Calculated properties

With vdW-DF3-opt2, we obtain for Sc$_{Ca}$ (10-fold site) in Ca$_5$Pt$_2$ (space group P-1) (1 in 20) a density of states within about 0.4 eV of the Fermi level of 0.610 states/eV per atom.

With LDA, we obtain for Hf3Zr3C4N2 (space group P-3m1) a density of states within about 0.4 eV of the Fermi level of 0.195 states/eV per atom.